compound	case	method	remark	result
a-In-Ga-Zn-O (In:Ga:Zn = 2:1:3) containing an H_i defect	charge +1 (hydroxyl), O–Zn bond lengths 2.01, 2.01 and 2.02 Å, H to next O 2.03 Å	r2SCAN meta-GGA	a learned potential made the glass; this method's wavenumbers just missed their lab check	harmonic wavenumber of the O–H stretching mode 3625 cm-1; O–H bond distance 0.971 Å; net Bader charge of H 0.58 e
bare RuAl(110)	surface Ru atom (bonded to 6 Al and 4 Ru, and to F of the adsorbate; level with the adsorbate-free surface's top heavy atom) beside intact adsorbed TiF4, coverage 1.00 per nm²	PBEsol ΔSCF on r2SCAN+rVV10 geometries	its lab check passed, but had no case like this	Ru 3d5/2 relative binding energy (substrate line set to zero) 0.04 eV
an O vacancy with added Cl near the interface of amorphous SiO2 on amorphous InGaZnO4 (model 2)	0.4 Å into the amorphous SiO2 from interface 1	HSE06 hybrid DFT	one site in one model; shallow levels aren't counted; includes a wider rearrangement of the stack	most stable charge state over the full E_F range of the a-InGaZnO₄ bandgap 1 e
gaseous MoHF5⁺	doublet, rearranged, cation of: pentafluorohydridomolybdenum	ωB97X-D3(BJ)	-	zero-point energy E_ZP 0.578 eV; lowest harmonic vibrational frequency 72 cm-1; highest harmonic vibrational frequency 3895 cm-1